{"compound": "hydroxylated anatase TiO2(001) surface (4.7 terminal OH/nm²)", "system": "surface O atom (bonded to H and 2 Ti; 1.4 Å below the adsorbate-free surface's top heavy atom) beside intact adsorbed Hf(NMe2)4, adsorbed at an areal density of 0.78/nm²", "method": "PBEsol ΔSCF on r²SCAN+rVV10 geometries", "remark": "its lab check passed, but had no case like this; the real surface's full reconstruction is left out; at best metastable, as a reacted form is lower", "O 1s BE (vs. E_vac of the adsorbate-free surface, one-point calibration to experiment) [eV]": 536.48, "O 1s binding energy shift relative to the substrate peak [eV]": 0.80}
{"compound": "interstitial H in amorphous In-Ga-O with an In/Ga atomic ratio of 2/1", "system": "N = 180 atoms, sample 3", "method": "r²SCAN + transition-state theory", "remark": "a learned potential made the glass; the activation energy is too high, to judge by measurements", "Arrhenius E_a of defect diffusivity D, charge +1, 100–400 °C [eV]": 1.23, "log10 of the pre-exponential factor of the diffusion coefficient in cm²/s, q = +1, from 100 to 400 °C": -1.3}
{"compound": "adsorbed SiH3N(CH3)2 on Si-terminated Mo3Si(110) carrying 16.3 pre-adsorbed O per nm²", "system": "in-plane cell area 1.35 nm²", "method": "RPBE//rev-vdW-DF2", "remark": "the same calculation in rev-vdW-DF2 missed its lab check on clean surfaces; the surface itself rearranges; the layer rearranges into a lower form than its reference; it may split as it lands; the search may have missed a lower arrangement of the layer; may include a further rebuilding of the surface; it binds differently on the clean surface", "ΔE_ads relative to the clean surface (positive = weaker adsorption) [eV]": 0.17}
{"compound": "Si–Si scission by aqueous NH4⁺/HF2⁻ in SiH2F-SiH3 (Si cluster model)", "system": "explicit solvation by 3 extra waters, 1 molar etchant in preassociated form, associative channel, distinct from the lowest channel identified", "method": "ωB97M-V/C-PCM//B3LYP-D4", "remark": "this method missed its lab check", "Gibbs free energy barrier at 25 °C (largest rise from the reactants or any preceding minimum) [kJ/mol]": 81.8}